Simulation summary

| compound | functional | remark | grain boundary energy per unit area [J/m²] |
|---|---|---|---|
| the (44-83) twin boundary in WC-type TaN | DFT (PBEsol) | not checked against measurements; a lower structure may exist | 3.040 |
| Σ99 (771)[1-10] symmetric tilt grain boundary in rock-salt MgO | HSE06 hybrid DFT | not checked against measurements; a lower structure may exist; may depend on the cell's size | 1.735 |